DFT-r2SCAN predicts that HfScMg [P4/nmm] has an average volume per atom of 23 Å3/atom.

PET-OMat-S (machine-learned potential) gives BeAg2SiTe4 [Fmm2] an average volume per atom of 29 Å3/atom.

PET-OMAD-S (machine-learned potential) gives Ga<sub>3</sub>AlMg<sub>4</sub>Ba<sub>4</sub> [I4mm] an average volume per atom of 30 Å3/atom.

PET-OMat-S (machine-learned potential) gives NbHf<sub>3</sub>N<sub>4</sub> [R-3m] an average volume per atom of 11 Å3/atom.

DFT-PBEsol predicts that VPdNi4 [F-43m] has an average volume per atom of 11 Å3/atom.

MS-PBEl predicts that VNi2Zn [Cmmm] has an average volume per atom of 12 Å3/atom.

DFT-r2SCAN gives LaPt2Ni3 [P6/mmm] an average volume per atom of 16 Å3/atom.

DFT-PBEsol gives Bi<sub>5</sub>Y<sub>6</sub>Te [C2/m] an average volume per atom of 30 Å3/atom.